Computed values

We ran r²SCAN on Ga₃Ir₃Li₃NbTa₂ [P3m1] and found that its volume per atom is 14 Å^3/atom.
We ran r²SCAN on Cu₂FeInSe₄ [P4̄m2] and found that its volume per atom is 23 Å^3/atom.
We ran r2SCANh on F₆KNb₃O₅ [P6₃22] and found that its volume per atom is 17 Å^3/atom.
We ran GGA-PBEsol on GaIn₄Ir₂Rh [P4̄n2] and found that its volume per atom is 18 Å^3/atom.